formula & space group & system & method & result & experiment \\
\hline
trigonal Al$_{3}$PAs$_{2}$ & P3m1, No. 156 & under biaxial strain of +1% in the (10-10) plane & DFT-LDA & hole effective mass m$_{h}$* harmonically averaged over directions 0.267 m₀ & - \\
body-centered cubic Ta & - & under 1.5 GPa & r2SCAN meta-GGA & theoretical bandgap 0.0 eV & Ta (Im-3m) at ambient pressure: band gap 0 eV (a metal, no gap) \\